Computed values

Within mBJ, Ca2PI (R-3m) (-0.8% biaxial strain in the (11-20) plane) (remark: doubtful) is found to have an effective mass of electrons of 0.51 m_0.